Computed values

[ωB97M-V//r2SCAN+rVV10] a-Si₃N₄ surface bearing 4.3 NH₂ groups and 4.3 NH groups per nm², reaction N-H* + Hf(NEtMe)4 → N-Hf(NEtMe)3* + HNEtMe (Hf(NEtMe)4 = tetrakis(ethylmethylamido)hafnium), surface cell area 2.33 nm² (remark: r2SCAN+rVV10 missed its lab check on barriers; its edge-sharing tetrahedra may be unusually reactive; one patch of a glass that a learned potential made; the slab has a lower form): surface reaction barrier starting from the adsorbed state = 0.57 eV, transition-state energy relative to the separated reactants = -0.81 eV
[r2SCAN+rVV10] Si(001) 2x1 (rest of the surface covered with H), reaction GeH3Cl(g) → GeH3* + Cl* (dissociative adsorption) at the two atoms of one dimer (bare Si and bare Si), cell area 2.36 nm² (remark: this method missed its lab check on barriers): E_act (adsorbed reactants → TS) = 0.12 eV, transition-state energy relative to the separated reactants = -0.43 eV, energy barrier in the reverse direction = 2.44 eV
[r2SCAN+rVV10] a-Al₂O₃ (7.2 OH/nm²), reaction C4H11O3Si* + H* → Si(nBu)(OH)3 at a full inhibitor layer of butyltrihydroxysilane (bound by Si(nBu)(OH)3 + OH* → SiC4H11O3* + H2O; 3.6 per nm²), surface cell area 1.11 nm² (remark: this method missed its lab check on layers' densities and losses; one patch of a glass that a learned potential made; the slab has a lower form): activation energy = 0.95 eV, reaction energy before product desorption = 0.78 eV, reaction energy including product desorption = 2.72 eV, energy cost of desorbing the volatile by-product = 1.95 eV
[PBE0-D3(BJ) on r2SCAN+rVV10 geometries] bond-switch-generated a-SiO₂ of normal density, reaction Si-O + NH3 → Si-NH2 + H-O of one molecule with one Si-O bond, one bond chosen as representative, 1.61 Å long, coordination 4 O at the attacked Si and 2 Si at the leaving O, angle at that O 146° (remark: barely checked against measurements; the glass is a bond-switching model; other bonds change too; probably about 0.2 eV too low, to judge by coupled cluster on molecules; includes the molecule's move from another atom, where it may react more easily): transition-state energy above the molecule's lowest state beside the bond = 1.94 eV
[HSE06-D3(BJ)//r2SCAN+rVV10] H-covered Si(001)-2×1, reaction H* + H* → H2(g) (recombinative desorption) at neighbouring atoms of two dimers in one row (Si-H and Ge-H), 2.36 nm² supercell (remark: r2SCAN+rVV10 missed its lab check on barriers): activation barrier = 2.02 eV, Eb,rev referenced to the adsorbed products = 0.05 eV, overall activation energy, largest rise from any state to a later one, with desorption included = 2.05 eV
[r2SCAN+rVV10] bare (100) face of TiN, reaction Ru(EtCp)2 → C14H17Ru* + H* (by C-H scission, on the surface's metal atoms; Ru(EtCp)2 = bis(ethylcyclopentadienyl)ruthenium) at a full inhibitor layer of hexanethiol (bound by HexSH → C6H13S* + ½ H2; 5.6 per nm²), surface cell area 1.78 nm² (remark: not checked against measurements; from a constrained structure, not a true saddle; its electronic state is in doubt): surface reaction barrier starting from the adsorbed state = 7.02 eV
[RPBE//r2SCAN+rVV10] clean Si(001)-2×1 at an in-plane strain of +1.5%, reaction In (second layer) + Si (top layer) → In (top layer) + Si (second layer) (direct exchange between the top two layers; the two bonded atoms swap places directly, with no adatom or vacancy to help), 2.44 nm² supercell (remark: not checked against measurements): activation barrier = 0.87 eV, reverse barrier height Eb,rev = 1.45 eV
[r2SCAN+rVV10] bare Ru(0001), reaction Ru(acac)2(CO)2 → Ru(acac)2(CO)* + CO* (Ru(acac)2(CO)2 = bis(acetylacetonato)dicarbonylruthenium), 1.57 nm² cell (remark: this method missed its lab check on barriers; the adsorbed molecule has a nearly broken bond): surface reaction barrier starting from the adsorbed state = 0.50 eV
[rev-vdW-DF2//r2SCAN+rVV10] adsorbate-free Pt(111), reaction Mo(CO)6 → Mo(CO)5* + CO* (dissociative adsorption), 1.07 nm² supercell (remark: r2SCAN+rVV10 missed its lab check on barriers; its electronic state is in doubt): barrier height referenced to the adsorbed state = 0.09 eV, transition-state energy relative to the separated reactants = -2.16 eV, reverse barrier height Eb,rev = 0.97 eV
[optB88-vdW//r2SCAN+rVV10] amorphous Si₂N₂O functionalized with NH₂ at 1.7/nm², OH at 3.4/nm² and NH at 3.4/nm², reaction O-H* + HfCp(NMe2)3 → O-Hf(C5H5)(NMe2)2* + HNMe2 (HfCp(NMe2)3 = (cyclopentadienyl)tris(dimethylamido)hafnium), surface cell area 1.18 nm² (remark: r2SCAN+rVV10 missed its lab check on barriers; its edge-sharing tetrahedra may be unusually reactive; one patch of a glass that a learned potential made; the slab has a lower form): surface reaction barrier starting from the adsorbed state = 0.08 eV, transition-state energy relative to the separated reactants = -1.06 eV
[optB88-vdW//r2SCAN+rVV10] amorphous HfO₂ with 6.7 OH nm⁻² after the reaction O-H* + MoO₂Cl₂ → O-MoO₂Cl* + HCl, reaction MoO2Cl* + H2 → MoHOCl(OH)*, surface cell area 1.19 nm² (remark: not checked against measurements; a lower path may exist; one patch of a glass that a learned potential made): surface reaction barrier starting from the adsorbed state = 1.52 eV, transition-state energy relative to the separated reactants = 1.39 eV
[HSE06-D3(BJ)//r2SCAN+rVV10 with a ωB97M-V cluster correction] F-terminated Ge(100)-(2×1) (one F per dimer atom), etch step (*Ge)2(*GeF)GeF + HF(g) → (*Ge)2GeF2 + *GeHF (HF breaking the Ge-Ge dimer bond), cell area 1.28 nm² (remark: r2SCAN+rVV10 missed its lab check on barriers): E_act (adsorbed reactants → TS) = 1.34 eV, transition-state energy relative to the separated reactants = 0.93 eV, back-reaction barrier = 1.86 eV
[rev-vdW-DF2//r2SCAN+rVV10] clean Si₀.₇₅Ge₀.₂₅(001)-(2×1) at the in-plane lattice constant of Si (−1.0% strain), reaction SiH2Cl2(g) → SiHCl2* + H* (dissociative adsorption; SiHCl2 goes to the Ge atom and H to the Si atom) at the two atoms of one dimer (bare Si and bare Ge), 2.36 nm² supercell (remark: r2SCAN+rVV10 missed its lab check on barriers; one random arrangement of the alloy): barrier height referenced to the adsorbed state = 0.51 eV, transition-state energy relative to the separated reactants = 0.05 eV, reverse barrier height Eb,rev = 1.88 eV, overall energy barrier (largest rise from any state to a later one) = 0.51 eV
[RPBE//r2SCAN+rVV10] bare wurtzite ZnO(10-10), etch step *OH + *OH → *O + H2O(g) (H2O forming from OH and a neighbouring OH; once the site has reacted with 2 HCl), 1.34 nm² cell (remark: not checked against measurements; the initial surface may have a lower form): activation barrier = 1.72 eV, reverse barrier height referenced to the adsorbed products = 0.87 eV
[optB88-vdW//r2SCAN+rVV10] amorphous WO3 with 4.1 OH per nm² (a model of tungsten's native oxide), reaction O-H* + Ru(PhEt)(Et-chd) → O-Ru(Et-chd)(PhEt·H)* (Ru(PhEt)(Et-chd) = (1-ethyl-1,4-cyclohexadiene)(ethylbenzene)ruthenium), 1.46 nm² cell (remark: r2SCAN+rVV10 missed its lab check on barriers; a lower path may exist; an electron probably moves on adsorption; crowded by its periodic images; may be too low, as electrons probably enter the slab's coarsely sampled conduction band; one patch of a glass that a learned potential made; the adsorbed molecule is an ion): surface reaction barrier starting from the adsorbed state = 0.83 eV
[r2SCAN+rVV10] clean Si(001)-2×1 at an in-plane strain of −3.0%, reaction Pb (adatom) + Si (top layer) → Pb (top layer) + Si (adatom) (an adatom's exchange into the top layer), 2.22 nm² supercell (remark: not checked against measurements; a structure isn't fully relaxed): activation barrier = 1.41 eV, reverse barrier height Eb,rev = 0.99 eV
[HSE06-D3(BJ)//r2SCAN+rVV10] clean GaAs(001)-β2(2×4), reaction Ga(C2H5)3(g) → Ga(C2H5)2* + C2H5* (dissociative adsorption) at the two atoms of one dimer (bare As and bare As), first-layer dimer, supercell area 2.55 nm² (remark: r2SCAN+rVV10 missed its lab check on barriers): barrier height referenced to the adsorbed state = 1.24 eV, transition-state energy relative to the separated reactants = 0.14 eV, reverse barrier height Eb,rev = 2.07 eV, overall energy barrier (largest rise from any state to a later one) = 1.24 eV